With DFT (r2SCAN), we obtain for Cs2SrMnI5Br [I4mm] a heat of formation of -1.75 eV per atom.
Calculations on Ag2Ir5 [I4/mmm] with DFT (r2SCAN) yield a heat of formation of 0.13 eV per atom.
With MS2, we obtain for WRuIr2 [P4/mmm] (remark: doubtful: it includes the strain energy of another functional's geometry) a heat of formation of -0.29 eV per atom.
With rSCAN, we obtain for TiPtTe4 [P-3m1] (remark: doubtful: it includes the strain energy of another functional's geometry) a heat of formation of -0.61 eV per atom.
With DFT (PBEsol), we obtain for Al2B3N4P [Imm2] a heat of formation of -0.83 eV per atom.
Calculations on NaLi2Ag3C6 [R32] with r²SCAN+D3(BJ)-ATM+SOC yield a heat of formation of 0.34 eV per atom.
Calculations on V4TeSe [Imma] with BEEF-vdW yield a heat of formation of -0.28 eV per atom.
With PET-OMat-S (machine-learned potential), we obtain for SnPb3 [R3m] a heat of formation of 0.23 eV per atom.
Calculations on Ca2IrSi [Amm2] with DFT (PBEsol) yield a heat of formation of -0.55 eV per atom.
Calculations on NiPtCl6 [R-3] with hybrid DFT (HSE06) yield a heat of formation of -0.69 eV per atom.
With DFT (PBEsol), we obtain for NbNi2 [Immm] a heat of formation of -0.26 eV per atom.
Calculations on Ga2AlN2As [Cm] with PET-OMAD-S (machine-learned potential) yield a heat of formation of -0.52 eV per atom.
With hybrid DFT (HSE06), we obtain for Ga2Al3P5 [I-4m2] a heat of formation of -0.65 eV per atom.
With DFT (PBEsol), we obtain for Au4Ni3 [I4/mmm] a heat of formation of 0.07 eV per atom.
With MS-B86bl, we obtain for KNS3 [R3m] (remark: doubtful: it includes the strain energy of another functional's geometry) a heat of formation of 0.09 eV per atom.
Calculations on In5GaP2Bi4 [C2] with PET-OMat-S (machine-learned potential) yield a heat of formation of -0.02 eV per atom.